Relaxed structures from a DFT study of these cases:
- a Si vacancy with added H near the interface of SiO2 on the polar faces of 4H-SiC
- a Si vacancy near the interface of SiO2 on the polar faces of 4H-SiC

They can include metastable forms and reference structures, such as a clean host or a free molecule. Learned potentials proposed many of the starting structures, and made any amorphous part.

A periodic cell (C91H9O63Si119, charge +1), relaxed in r2SCAN:
282
Lattice="11.0972 0 0 -0.4268 11.089 0 -0.8096 0.6209 25.9901" pbc="T T T"
C 4.048 4.628 0.51
C 4.918 1.625 0.638
C 3.157 7.618 0.638
C 7.941 1.033 0.736
C 0.954 5.292 0.729
C 6.142 6.856 0.706
C 8.261 9.018 0.707
C 10.834 0.103 0.76
C 1.869 2.373 0.755
C 9.995 3.041 0.781
C 7.014 3.881 0.781
C 9.164 6.057 0.816
C 0.165 8.279 0.805
C 5.288 9.805 0.78
C 2.301 10.55 0.753
Si 3.609 2.889 1.228
Si 2.736 5.844 1.17
Si 6.577 2.166 1.347
Si 5.722 5.122 1.298
Si 4.861 8.077 1.336
Si 1.877 8.809 1.343
Si 7.015 10.312 1.267
Si 1.442 0.652 1.373
Si 0.587 3.569 1.38
Si 8.719 4.307 1.389
Si -0.244 6.575 1.435
Si 7.837 7.312 1.355
Si 9.966 9.491 1.377
Si 4.016 11.034 1.354
Si 9.615 1.355 1.491
C 2.727 5.832 3.129
C 6.57 2.141 3.237
C 3.597 2.887 3.161
C 5.705 5.102 3.2
C 7.853 7.308 3.239
C 4.856 8.062 3.221
C 1.882 8.795 3.234
C 7.01 10.301 3.191
C 4.012 11.025 3.237
C 1.446 0.658 3.257
C 9.578 1.378 3.329
C 0.595 3.598 3.262
C 8.712 4.346 3.265
C -0.246 6.561 3.291
C 9.977 9.511 3.261
Si 5.284 3.376 3.84
Si 2.316 4.113 3.818
Si 4.423 6.33 3.824
Si 6.567 8.56 3.836
Si 6.146 0.418 3.856
Si 3.162 1.168 3.851
Si 0.187 1.885 3.916
Si 8.274 2.622 3.888
Si 10.421 4.832 3.891
Si 7.414 5.583 3.855
Si 1.472 7.061 3.85
Si 9.558 7.794 3.887
Si 3.583 9.296 3.862
Si 0.596 10.017 3.876
Si 8.702 10.741 3.894
C 5.282 3.369 5.746
C 2.312 4.112 5.737
C 4.423 6.331 5.733
C 6.56 8.553 5.739
C 6.14 0.406 5.753
C 3.157 1.16 5.759
C 0.173 1.885 5.795
C 8.267 2.622 5.773
C 10.413 4.837 5.775
C 7.412 5.584 5.751
C 1.462 7.061 5.753
C 9.555 7.796 5.774
C 3.578 9.291 5.762
C 0.594 10.019 5.774
C 8.695 10.745 5.78
Si 1.455 0.658 6.398
Si 9.55 1.387 6.383
Si 6.554 2.126 6.375
Si 3.581 2.88 6.385
Si 0.609 3.615 6.383
Si 8.697 4.351 6.375
Si 5.697 5.098 6.362
Si 2.731 5.83 6.381
Si -0.249 6.566 6.373
Si 7.833 7.315 6.363
Si 4.854 8.054 6.371
Si 1.877 8.787 6.385
Si 9.983 9.522 6.392
Si 6.984 10.267 6.389
Si 4.007 11.013 6.388
C 7.824 7.323 8.247
C 1.45 0.659 8.295
C 9.545 1.388 8.262
C 6.545 2.116 8.262
C 3.576 2.871 8.293
C 0.606 3.615 8.272
C 8.694 4.351 8.261
C 5.689 5.097 8.253
C 2.721 5.826 8.287
C -0.253 6.569 8.26
C 4.848 8.05 8.275
C 1.87 8.786 8.282
C 9.981 9.528 8.281
C 6.98 10.27 8.282
C 4.001 11.005 8.293
Si 6.957 3.845 8.841
Si 9.119 6.107 8.839
Si 7.84 0.906 8.908
Si 4.846 1.637 8.938
Si 1.873 2.389 8.929
Si 9.998 3.104 8.864
Si 3.994 4.592 8.922
Si 1.014 5.333 8.916
Si 6.124 6.816 8.892
Si 3.144 7.551 8.915
Si 0.163 8.289 8.898
Si 8.264 9.042 8.888
Si 5.278 9.77 8.924
Si 2.298 10.508 8.917
Si -0.694 11.262 8.895
C 9.997 3.103 10.741
C 6.944 3.83 10.696
C 9.105 6.121 10.708
C 7.845 0.906 10.814
C 3.991 4.585 10.84
C 1.002 5.33 10.834
C 6.111 6.807 10.806
C 3.133 7.546 10.823
C 0.152 8.282 10.801
C 8.268 9.049 10.782
C 5.28 9.76 10.834
C 2.289 10.505 10.82
C -0.697 11.275 10.79
C 4.838 1.628 10.874
C 1.861 2.394 10.854
Si 8.669 4.358 11.143
Si 1.436 0.658 11.412
Si 9.548 1.414 11.441
Si 6.571 2.136 11.439
Si 5.728 5.058 11.401
Si -0.306 6.548 11.409
Si 7.807 7.335 11.371
Si 1.852 8.78 11.425
Si 9.982 9.548 11.359
Si 3.559 2.872 11.513
Si 0.556 3.615 11.474
Si 2.716 5.821 11.463
Si 4.837 8.038 11.46
Si 6.995 10.257 11.46
Si 3.997 10.97 11.481
C 8.658 4.354 12.88
C 10.033 9.626 13.232
C 1.452 0.666 13.308
C 5.733 4.984 13.277
C -0.341 6.52 13.325
C 7.999 7.544 13.281
C 1.818 8.775 13.342
C 7.054 10.303 13.309
C 9.577 1.431 13.421
C 6.588 2.122 13.36
C 0.516 3.623 13.446
C 2.73 5.816 13.373
C 4.761 7.98 13.353
C 3.995 10.929 13.407
C 3.523 2.859 13.509
H 5.731 8.34 13.711
Si 0.589 10.051 13.822
Si 8.329 2.785 13.876
Si 10.12 4.767 13.904
Si 4.503 6.247 13.933
Si 1.387 7.027 13.933
Si 9.697 7.944 13.851
Si 8.692 10.759 13.917
Si 6.157 0.357 13.96
Si 3.145 1.078 13.983
Si 0.195 1.876 14.007
Si 5.285 3.323 13.965
Si 7.475 5.156 14.006
Si 3.515 9.176 14.038
Si 2.206 4.169 14.081
O 7.485 6.821 14.298
C 8.656 4.194 15.217
H 1.257 7.089 15.387
O 9.803 8.055 15.48
O 6.019 0.561 15.56
O 2.894 0.783 15.605
O 5.494 3.57 15.591
O 4.771 6.116 15.559
O 8.825 10.557 15.575
O 0.44 1.674 15.685
O 1.999 4.472 15.706
O 3.304 8.932 15.665
O 0.313 10.166 15.712
Si 9.836 9.483 16.22
Si 1.471 0.563 16.322
H 8.635 4.17 16.3
Si 5.19 4.866 16.518
Si 6.232 0.912 17.105
H 10.426 1.934 17.125
Si 2.443 5.121 17.14
O 2.551 6.739 17.148
Si 3.165 8.247 17.143
O 7.468 1.934 17.305
O 3.913 4.519 17.44
O 6.325 5.252 17.591
O 4.906 1.617 17.733
O 4.654 8.285 17.775
O 9.597 9.154 17.753
O 6.123 10.567 17.769
O 10.018 1.562 17.919
O 1.221 11.487 17.898
O 2.105 9.089 18.049
Si 8.633 2.241 18.39
O 1.55 4.574 18.367
O 8.832 3.86 18.492
O 7.163 8.303 18.537
Si 5.799 9.174 18.501
O 9.203 6.593 18.599
Si 8.759 8.152 18.77
Si 1.608 10.306 19.004
Si 4.653 2.293 19.196
Si 5.99 5.111 19.212
O 3.085 2.636 19.401
Si 8.852 5.209 19.406
O 5.581 3.572 19.491
H 4.953 6.045 19.646
Si 1.945 3.733 19.718
O 8.196 1.526 19.772
O 0.259 10.075 19.839
O 7.363 5.42 20.009
O 5.234 9.574 19.959
O 2.784 10.601 20.077
O 5.156 1.172 20.239
O 0.586 3.018 20.236
O 9.143 8.695 20.23
O 9.908 4.96 20.594
Si 4.323 10.745 20.61
O 2.463 4.732 20.909
Si -0.937 9.772 20.89
Si 8.706 1.25 21.286
Si -0.475 3.675 21.293
O 9.313 11.083 21.31
O 9.529 2.582 21.715
O 1.052 6.77 21.78
O 7.407 1 22.235
Si 1.665 5.322 22.201
O -0.282 9.066 22.183
O 4.663 10.655 22.183
O 0.429 4.283 22.51
Si 0.166 7.658 22.809
Si 5.681 11.558 23.081
O 9.945 6.787 23.209
O 2.539 5.571 23.534
O 5.204 1.576 23.801
O 8.812 4.452 24.098
O 1.106 7.912 24.105
O 4.073 3.701 24.213
O 9.731 2.015 24.307
O 5.087 5.982 24.326
O 3.918 8.166 24.277
O 6.653 8.261 24.279
O 2.377 10.105 24.33
O 8.717 10.348 24.337
O 6.191 10.694 24.331
O -0.009 11.245 24.328
O 2.615 1.571 24.36
Si 9.566 5.868 24.478
Si 3.678 5.181 24.621
Si 4.064 2.202 24.739
Si 5.309 7.51 24.828
Si 2.428 8.554 24.783
Si 7.315 9.667 24.846
Si 1.49 11.311 24.9
Si 9.621 11.616 24.885
Si 8.775 3.113 25.043
O 7.415 2.144 25.327
O -0.117 5.653 25.291
O 8.521 6.756 25.356
H 0.976 3.006 25.65
H 6.237 4.492 25.677
H -0.666 8.854 25.7
H 4.445 10.434 25.677

A periodic cell (C91H9O63Si119, charge -1), relaxed in r2SCAN:
282
Lattice="11.0972 0 0 -0.4268 11.089 0 -0.8096 0.6209 25.9901" pbc="T T T"
C 4.06 4.619 0.492
C 4.933 1.613 0.617
C 3.17 7.618 0.632
C 7.95 1.036 0.723
C 1.875 2.371 0.744
C 0.963 5.291 0.716
C 6.151 6.853 0.697
C 8.265 9.022 0.689
C 2.309 10.55 0.744
C 10.841 0.102 0.755
C 10 3.043 0.773
C 7.023 3.88 0.774
C 9.174 6.058 0.806
C 0.173 8.28 0.794
C 5.297 9.803 0.769
Si 3.621 2.88 1.208
Si 2.748 5.841 1.154
Si 6.584 2.164 1.336
Si 5.729 5.12 1.288
Si 7.844 7.315 1.341
Si 4.872 8.075 1.328
Si 1.887 8.809 1.333
Si 7.024 10.313 1.256
Si 4.026 11.031 1.344
Si 1.449 0.65 1.366
Si 0.594 3.568 1.369
Si 8.727 4.309 1.382
Si -0.235 6.575 1.424
Si 9.971 9.491 1.365
Si 9.623 1.356 1.48
C 3.605 2.884 3.145
C 2.734 5.831 3.113
C 1.451 0.658 3.249
C 6.576 2.14 3.225
C 5.711 5.101 3.188
C 7.86 7.31 3.225
C 4.863 8.063 3.211
C 1.887 8.796 3.223
C 9.982 9.511 3.249
C 7.018 10.303 3.18
C 4.018 11.025 3.227
C 9.584 1.378 3.318
C 0.601 3.597 3.25
C 8.719 4.346 3.255
C -0.238 6.561 3.279
Si 3.167 1.167 3.845
Si 5.29 3.374 3.831
Si 2.323 4.112 3.808
Si 7.42 5.585 3.846
Si 4.429 6.331 3.814
Si 1.479 7.061 3.841
Si 6.575 8.562 3.829
Si 6.152 0.418 3.851
Si 0.192 1.885 3.911
Si 8.28 2.622 3.881
Si 10.428 4.834 3.883
Si 9.565 7.795 3.881
Si 3.588 9.297 3.855
Si 0.599 10.017 3.872
Si 8.708 10.741 3.889
C 6.144 0.406 5.744
C 5.286 3.368 5.731
C 2.318 4.113 5.722
C 7.417 5.586 5.738
C 4.427 6.333 5.718
C 1.468 7.064 5.738
C 6.566 8.556 5.727
C 3.58 9.295 5.749
C 3.158 1.162 5.75
C 0.176 1.888 5.788
C 8.273 2.62 5.762
C 10.419 4.84 5.763
C 9.561 7.798 5.763
C 0.594 10.021 5.767
C 8.7 10.745 5.772
Si 1.454 0.659 6.403
Si 9.554 1.385 6.386
Si 6.559 2.126 6.372
Si 3.585 2.881 6.381
Si 0.614 3.619 6.38
Si 8.703 4.351 6.367
Si 5.701 5.099 6.35
Si 2.734 5.832 6.375
Si -0.241 6.57 6.37
Si 7.84 7.319 6.358
Si 4.856 8.058 6.362
Si 1.878 8.79 6.385
Si 9.983 9.523 6.4
Si 6.99 10.268 6.392
Si 4.01 11.016 6.385
C 8.701 4.348 8.242
C 5.691 5.099 8.228
C -0.244 6.576 8.246
C 7.83 7.325 8.231
C 1.445 0.662 8.294
C 9.548 1.382 8.258
C 6.55 2.118 8.252
C 3.579 2.876 8.279
C 0.611 3.622 8.261
C 2.721 5.83 8.27
C 4.85 8.057 8.252
C 1.868 8.792 8.273
C 9.976 9.527 8.285
C 6.984 10.272 8.282
C 4.002 11.012 8.28
Si 6.959 3.851 8.83
Si 9.13 6.106 8.825
Si 7.843 0.911 8.919
Si 4.849 1.643 8.938
Si 1.875 2.393 8.931
Si 10.007 3.097 8.859
Si 3.996 4.6 8.915
Si 1.015 5.341 8.923
Si 6.126 6.819 8.872
Si 3.147 7.556 8.905
Si 0.16 8.294 8.915
Si 8.261 9.039 8.914
Si 5.277 9.777 8.92
Si 2.299 10.515 8.92
Si -0.699 11.255 8.922
C 10.015 3.083 10.723
C 6.947 3.845 10.676
C 9.123 6.109 10.67
C 7.844 0.919 10.823
C 1.866 2.401 10.837
C 3.991 4.602 10.819
C 1.002 5.342 10.839
C 6.115 6.813 10.751
C 3.136 7.557 10.794
C 0.146 8.291 10.81
C 8.249 9.037 10.812
C 5.275 9.777 10.818
C 2.291 10.517 10.807
C -0.71 11.259 10.818
C 4.843 1.644 10.861
Si 8.69 4.35 11.106
Si 1.433 0.663 11.425
Si 6.57 2.162 11.446
Si 5.726 5.085 11.379
Si -0.314 6.563 11.437
Si 7.809 7.289 11.378
Si 4.862 8.044 11.443
Si 1.858 8.79 11.431
Si 9.961 9.529 11.44
Si 9.547 1.412 11.481
Si 3.562 2.893 11.506
Si 0.565 3.617 11.48
Si 2.721 5.843 11.469
Si 6.977 10.28 11.46
Si 3.991 10.988 11.486
C 8.719 4.3 12.83
C 5.769 5.055 13.248
C 7.934 7.095 13.209
C 1.436 0.665 13.278
C 4.745 7.981 13.282
C 1.839 8.793 13.302
C 9.957 9.548 13.322
C 6.991 10.385 13.332
C 6.58 2.194 13.358
C 0.528 3.622 13.436
C 2.733 5.85 13.372
C -0.367 6.547 13.356
C 3.995 10.98 13.402
C 9.554 1.439 13.467
C 3.542 2.909 13.464
H 6.72 9.393 13.712
Si 7.571 5.385 13.814
Si 8.314 2.854 13.899
Si 10.146 4.787 13.882
Si 4.553 6.299 13.927
Si 1.378 7.079 13.931
Si 9.454 7.839 13.94
Si 0.576 10.034 13.915
Si 6.13 0.475 13.979
Si 3.131 1.132 13.969
Si 0.196 1.865 14.021
Si 5.306 3.405 13.956
Si 3.559 9.209 14.035
Si 8.674 10.771 14.012
Si 2.216 4.189 14.066
C 8.656 4.381 15.154
H 1.229 7.155 15.381
O 4.81 6.152 15.545
O 9.203 7.948 15.534
O 6.033 0.587 15.582
O 2.946 1.008 15.597
O 5.505 3.626 15.575
O 3.328 8.944 15.636
O 0.642 10.202 15.556
O 8.63 10.512 15.63
O 0.43 1.647 15.675
O 2 4.47 15.686
H 8.616 4.426 16.239
Si 1.532 0.524 16.251
Si 8.402 9.081 16.426
Si 5.212 4.91 16.524
O 6.869 8.731 16.682
Si 6.27 0.949 17.135
H 10.424 1.73 17.072
Si 2.437 5.138 17.115
O 2.503 6.747 17.087
Si 3.184 8.238 17.119
O 7.498 2.006 17.272
O 3.914 4.565 17.421
O 6.33 5.242 17.635
O 4.934 1.691 17.707
O 4.66 8.168 17.702
O 9.194 9.046 17.847
O 1.269 11.486 17.841
O 10.039 1.516 17.933
O 6.192 10.706 17.921
O 2.15 9.081 18.043
Si 5.95 9.073 18.223
O 1.546 4.58 18.348
Si 8.671 2.227 18.365
O 8.894 3.835 18.511
O 9.15 6.515 18.715
Si 1.61 10.31 18.948
Si 8.637 8.042 19.001
O 7.041 8.171 19.105
Si 4.631 2.283 19.186
Si 5.964 5.108 19.253
O 3.052 2.611 19.36
O 5.49 3.591 19.54
Si 8.825 5.13 19.481
Si 1.934 3.715 19.678
H 4.963 6.078 19.683
O 5.088 9.54 19.679
O 8.217 1.544 19.765
O 0.24 10.055 19.762
O 7.336 5.281 20.093
O 2.717 10.645 20.083
O 5.126 1.157 20.219
O 0.579 3.009 20.22
O 9.289 8.513 20.399
Si 4.323 10.676 20.454
O 9.862 4.891 20.696
O 2.46 4.698 20.89
Si -0.87 9.725 20.879
Si 8.726 1.189 21.251
Si -0.465 3.611 21.315
O 9.308 11.003 21.275
O 9.589 2.476 21.753
O 1.068 6.73 21.787
O 4.719 10.559 22.051
O 7.426 0.96 22.212
Si 1.673 5.275 22.184
O -0.132 9.116 22.202
O 0.455 4.228 22.527
Si 0.214 7.667 22.793
Si 5.667 11.485 22.976
O 9.97 6.827 23.213
O 2.563 5.513 23.518
O 5.17 1.49 23.729
O 8.822 4.465 24.09
O 1.148 7.873 24.11
O 4.16 3.682 24.217
O 9.744 2.029 24.325
O 5.102 5.981 24.316
O 3.94 8.176 24.275
O 6.678 8.242 24.281
O 2.381 10.105 24.326
O 8.719 10.36 24.333
O 6.176 10.664 24.276
O -0.005 11.253 24.327
O 2.614 1.585 24.359
Si 9.586 5.881 24.457
Si 3.707 5.155 24.6
Si 4.094 2.169 24.7
Si 5.325 7.508 24.817
Si 2.448 8.554 24.776
Si 7.312 9.673 24.819
Si 1.496 11.316 24.888
Si 9.625 11.623 24.88
Si 8.775 3.125 25.032
O 7.407 2.158 25.313
O -0.106 5.641 25.281
O 8.544 6.76 25.349
H 0.978 3.001 25.639
H 6.244 4.49 25.67
H -0.658 8.854 25.688
H 4.461 10.434 25.665

A periodic cell (C91H9O63Si119, charge -1), relaxed in r2SCAN:
282
Lattice="11.0972 0 0 -0.4268 11.089 0 -0.8096 0.6209 25.9901" pbc="T T T"
C 4.06 4.62 0.492
C 4.934 1.614 0.617
C 3.17 7.619 0.631
C 7.951 1.037 0.723
C 1.876 2.372 0.745
C 0.964 5.292 0.716
C 6.151 6.854 0.697
C 8.266 9.023 0.689
C 2.31 10.551 0.745
C 10.842 0.103 0.755
C 10 3.045 0.773
C 7.024 3.882 0.774
C 9.175 6.059 0.806
C 0.174 8.281 0.794
C 5.298 9.804 0.769
Si 3.622 2.881 1.209
Si 2.748 5.842 1.155
Si 6.585 2.165 1.337
Si 5.73 5.121 1.288
Si 7.845 7.316 1.341
Si 4.872 8.076 1.329
Si 1.888 8.81 1.333
Si 7.024 10.315 1.256
Si 4.026 11.032 1.345
Si 1.45 0.651 1.366
Si 0.595 3.57 1.369
Si 8.727 4.31 1.382
Si -0.234 6.577 1.424
Si 9.972 9.492 1.365
Si 9.623 1.358 1.48
C 3.606 2.886 3.146
C 2.735 5.832 3.114
C 1.453 0.66 3.249
C 6.577 2.142 3.225
C 5.712 5.103 3.188
C 7.861 7.312 3.226
C 4.864 8.064 3.212
C 1.888 8.797 3.223
C 9.984 9.513 3.249
C 7.018 10.304 3.18
C 4.019 11.027 3.227
C 9.585 1.38 3.318
C 0.602 3.599 3.25
C 8.72 4.348 3.255
C -0.237 6.563 3.279
Si 3.168 1.169 3.846
Si 5.291 3.377 3.832
Si 2.325 4.114 3.809
Si 7.421 5.587 3.847
Si 4.431 6.332 3.816
Si 1.481 7.063 3.842
Si 6.576 8.564 3.829
Si 6.153 0.42 3.851
Si 0.193 1.887 3.911
Si 8.281 2.624 3.881
Si 10.429 4.835 3.884
Si 9.566 7.796 3.881
Si 3.589 9.299 3.856
Si 0.601 10.018 3.872
Si 8.709 10.743 3.889
C 6.145 0.408 5.744
C 5.288 3.372 5.733
C 2.319 4.116 5.724
C 7.418 5.588 5.739
C 4.428 6.335 5.72
C 1.47 7.066 5.739
C 6.566 8.558 5.728
C 3.16 1.164 5.751
C 0.178 1.89 5.787
C 8.274 2.623 5.762
C 10.42 4.842 5.763
C 9.562 7.8 5.763
C 3.582 9.297 5.751
C 0.597 10.023 5.766
C 8.701 10.748 5.771
Si 1.456 0.661 6.403
Si 9.556 1.388 6.384
Si 6.56 2.13 6.371
Si 3.587 2.884 6.382
Si 0.615 3.621 6.381
Si 8.704 4.352 6.368
Si 5.703 5.102 6.354
Si 2.736 5.834 6.378
Si -0.24 6.572 6.369
Si 7.84 7.32 6.359
Si 4.858 8.06 6.366
Si 1.88 8.792 6.386
Si 9.986 9.525 6.397
Si 6.991 10.27 6.391
Si 4.011 11.018 6.386
C 8.701 4.35 8.243
C 5.693 5.105 8.235
C -0.242 6.578 8.245
C 7.832 7.327 8.232
C 1.447 0.664 8.293
C 9.55 1.385 8.255
C 6.55 2.122 8.252
C 3.581 2.879 8.281
C 0.612 3.623 8.261
C 2.723 5.833 8.274
C 4.851 8.059 8.257
C 1.871 8.793 8.275
C 9.981 9.531 8.28
C 6.985 10.275 8.279
C 4.003 11.015 8.281
Si 6.961 3.853 8.834
Si 9.132 6.108 8.823
Si 7.845 0.914 8.913
Si 4.851 1.646 8.939
Si 1.877 2.396 8.932
Si 10.007 3.1 8.86
Si 3.998 4.603 8.918
Si 1.016 5.343 8.922
Si 6.129 6.826 8.882
Si 3.148 7.559 8.913
Si 0.161 8.297 8.912
Si 8.266 9.043 8.905
Si 5.278 9.779 8.922
Si 2.3 10.517 8.921
Si -0.697 11.258 8.921
C 10.013 3.086 10.725
C 6.947 3.846 10.682
C 9.127 6.111 10.668
C 7.846 0.923 10.812
C 1.868 2.405 10.837
C 3.995 4.605 10.823
C 1.003 5.342 10.837
C 6.117 6.825 10.771
C 3.138 7.559 10.806
C 0.145 8.292 10.805
C 8.259 9.042 10.795
C 5.273 9.777 10.82
C 2.291 10.518 10.808
C -0.708 11.264 10.816
C 4.844 1.645 10.864
Si 8.69 4.354 11.109
Si 1.435 0.667 11.425
Si 6.572 2.157 11.449
Si 5.731 5.09 11.387
Si -0.31 6.564 11.436
Si 7.826 7.305 11.376
Si 1.851 8.792 11.431
Si 9.966 9.534 11.435
Si 9.545 1.413 11.482
Si 3.564 2.895 11.507
Si 0.564 3.618 11.48
Si 2.719 5.841 11.468
Si 4.844 8.052 11.452
Si 6.984 10.266 11.456
Si 3.992 10.99 11.488
C 8.716 4.317 12.835
C 7.992 7.123 13.199
C 1.44 0.67 13.278
C 5.768 5.068 13.258
C 4.768 8.019 13.337
C 1.817 8.794 13.301
C 9.968 9.552 13.316
C 7.029 10.434 13.28
C 6.583 2.178 13.364
C 0.527 3.622 13.436
C 2.73 5.846 13.372
C -0.347 6.544 13.354
C 3.983 10.969 13.404
C 9.555 1.443 13.465
C 3.544 2.912 13.465
H 5.743 8.342 13.715
Si 7.573 5.413 13.826
Si 8.313 2.859 13.903
Si 10.15 4.793 13.884
Si 4.506 6.292 13.93
Si 1.375 7.076 13.931
Si 9.488 7.845 13.936
Si 0.571 10.04 13.912
Si 6.125 0.419 13.985
Si 3.133 1.135 13.97
Si 0.197 1.865 14.022
Si 5.308 3.404 13.961
Si 3.498 9.205 14.032
Si 8.671 10.746 14.006
Si 2.212 4.189 14.066
C 8.658 4.391 15.159
H 1.234 7.155 15.382
O 4.791 6.15 15.546
O 9.229 7.945 15.531
O 6.03 0.565 15.585
O 2.946 1.012 15.598
O 5.505 3.626 15.58
O 3.3 8.946 15.64
O 0.64 10.207 15.553
O 8.628 10.504 15.626
O 0.43 1.65 15.676
O 1.996 4.47 15.685
H 8.621 4.436 16.243
Si 1.532 0.526 16.251
Si 8.402 9.069 16.414
Si 5.205 4.911 16.525
O 6.869 8.708 16.671
Si 6.274 0.933 17.134
H 10.421 1.724 17.07
Si 2.431 5.134 17.117
O 2.495 6.743 17.094
Si 3.172 8.236 17.122
O 7.497 1.997 17.266
O 3.909 4.561 17.422
O 6.323 5.249 17.633
O 4.936 1.67 17.708
O 4.654 8.167 17.69
O 9.185 9.041 17.841
O 1.271 11.485 17.841
O 10.038 1.511 17.933
O 6.21 10.691 17.917
O 2.142 9.075 18.054
Si 5.949 9.062 18.216
O 1.542 4.572 18.349
Si 8.668 2.222 18.361
O 8.889 3.831 18.504
O 9.148 6.51 18.711
Si 8.633 8.037 18.995
Si 1.607 10.31 18.951
O 7.035 8.16 19.101
Si 4.634 2.274 19.182
Si 5.964 5.103 19.251
O 3.056 2.607 19.358
O 5.498 3.582 19.526
Si 8.824 5.125 19.476
Si 1.935 3.707 19.678
H 4.959 6.066 19.688
O 5.081 9.536 19.669
O 8.214 1.542 19.763
O 0.234 10.06 19.762
O 7.336 5.275 20.091
O 2.714 10.645 20.086
O 5.127 1.152 20.221
O 0.582 2.998 20.222
O 9.285 8.511 20.392
Si 4.322 10.67 20.452
O 9.864 4.883 20.688
O 2.459 4.692 20.89
Si -0.876 9.722 20.876
Si 8.722 1.187 21.248
Si -0.465 3.605 21.312
O 9.3 10.998 21.274
O 9.587 2.472 21.751
O 1.069 6.727 21.786
O 4.722 10.551 22.048
O 7.422 0.96 22.21
Si 1.673 5.271 22.183
O -0.136 9.112 22.197
O 0.453 4.225 22.525
Si 0.214 7.665 22.79
Si 5.664 11.482 22.974
O 9.972 6.825 23.211
O 2.563 5.508 23.517
O 5.165 1.484 23.725
O 8.822 4.466 24.09
O 1.15 7.874 24.107
O 4.166 3.682 24.219
O 9.743 2.03 24.325
O 5.101 5.983 24.315
O 3.941 8.178 24.274
O 6.679 8.243 24.281
O 2.381 10.107 24.326
O 8.719 10.362 24.333
O 6.176 10.665 24.275
O -0.005 11.254 24.327
O 2.612 1.588 24.36
Si 9.587 5.882 24.457
Si 3.708 5.155 24.6
Si 4.095 2.169 24.7
Si 5.325 7.509 24.817
Si 2.448 8.556 24.775
Si 7.312 9.674 24.819
Si 1.496 11.318 24.888
Si 9.625 11.624 24.879
Si 8.774 3.126 25.032
O 7.406 2.16 25.312
O -0.105 5.642 25.281
O 8.545 6.762 25.349
H 0.98 3.002 25.64
H 6.245 4.492 25.67
H -0.656 8.855 25.689
H 4.461 10.435 25.666
